IrLa$_{3}$Pt (001) (#12), 9.4 Å slab | PBEsol | density of states within about 0.2 eV of the Fermi level 0.747 states/eV per atom
Ag$_{8}$Pd$_{3}$ (100) (#12), 8.6 Å slab | PBEsol | work function 4.51 eV
Ba3Al2GeSi, (100) film, about 11 Å thick (on the ordered crystal's own axes), with Zn for the outermost Al | vdW-DF2 (remark: doubtful) | work function 2.04 eV
Ta2NbW3 (Cmmm), neutral Ta-on-Nb antisite, 36-atom cell, from the pure elements | LDA (remark: doubtful: it includes the strain energy of another functional's geometry) | defect formation energy -0.11 eV
Al$_{5}$Ni$_{3}$PtRu (#99), substitutional Fe impurity at the Al site (site 2 of 5), 1 out of 20 | SevenNet-l3i5 (machine-learned potential) | substitution energy 1.45 eV
As$_{2}$Ga$_{5}$P$_{3}$ (100) (#44), 7.8 Å slab | rSCAN (remark: doubtful: it includes the strain energy of another functional's geometry) | surface energy 0.81 J/m²
Cu$_{5}$GePd$_{6}$ (010) (#65), 6.3 Å slab | r2SCAN | work function 4.80 eV
Cu$_{2}$Na$_{3}$O$_{6}$Sb (#12), substitutional Ag impurity at the Cu site, 1 out of 6 | HSE06 (remark: not the ground state) | calculated widest gap near the Fermi level 2.195 eV | calculated gap between filled and empty levels 2.195 eV | net spin moment of the cell 4 μB | largest spin moment on one atom 0.746 μB
AuCo$_{4}$Zr (#216) | AM05 | density of states within about 0.4 eV of the Fermi level 1.306 states/eV per atom | spin polarisation near the Fermi level -66.53 % | largest spin moment on one atom 1.349 μB
AtBr$_{3}$Tl$_{4}$ (#65), substitutional Pb impurity at the Tl site (next to 2 At and 4 Br), 1 out of 16 | r2SCAN+rVV10 (remark: doubtful: it includes the strain energy of another functional's geometry) | substitution energy 1.30 eV
Rh$_{25}$Zr$_{2}$ (#139), middle pair | HISS | density of states within about 0.4 eV of the Fermi level 0.740 states/eV per atom
SnY$_{4}$Zn$_{3}$ (#166) | WC | density of states within about 0.2 eV of the Fermi level 0.747 states/eV per atom
Ir2InGa (P4/mmm) | HSE12s+SOC | density of states within about 0.2 eV of the Fermi level 0.254 states/eV per atom | mean Fermi velocity 8.502 10⁵ m/s
Pb2SnSeTe2 (P3m1), neutral Se-on-Sn antisite, 24-atom cell | PBEsol+SOC (remark: doubtful: the moment doesn't fit the electron count, so bands are partly filled on this k-mesh) | net spin moment of the cell 0.970 μB | largest spin moment on one atom 0.227 μB | largest orbital moment on one atom, in size 0.007 μB
Cd$_{4}$O$_{2}$Rb$_{4}$S$_{3}$Se (#1) | MACE-MPA-0 (machine-learned potential) | transverse speed of sound in a polycrystal 1.634 km/s | elastic Debye temperature 180.9 K
HfInNTi (#164), neutral Ti on the In site, 32-atom simulation cell | PBEsol | density of states within about 0.4 eV of the Fermi level 0.530 states/eV per atom
C$_{5}$Ca$_{4}$FeMnNi (#8) | PET-OMat-S (machine-learned potential) | energy of formation -0.10 eV per atom
Sr6N2OF3 (C2/m), (010) surface, 11.1 Å film | AM05 | surface energy 0.89 J/m²
Ba2Au5Ge3 (P-4m2) | r2SCAN | density of states within about 0.4 eV of the Fermi level 0.318 states/eV per atom
AlNi$_{4}$Pd$_{3}$ (#69) | PBEsol | volume 12.3 Å³ per atom
AlCu$_{2}$LaMg (100) (#119), 4.1 Å slab | r2SCAN+SOC | surface energy 1.13 J/m²
CoCu$_{2}$ (001) (#10), 12.3 Å slab | r2SCAN | density of states within about 0.2 eV of the Fermi level 0.585 states/eV per atom | spin polarisation near the Fermi level -49.86 % | largest spin moment on one atom 1.982 μB
MnAl (manganese aluminum) (#123), substitutional Ni impurity at the Mn site, with 12.5% nickel | PBEsol | lattice constant a 2.757 Å | lattice constant c 3.303 Å | mean distance from the doped site to its 12 nearest neighbours 2.623 Å | change in volume per atom -1.682 %
Pu2TaRh9 (P-3m1), (0001) surface, 13.6 Å film | r2SCAN (remark: doubtful) | surface energy 1.85 J/m²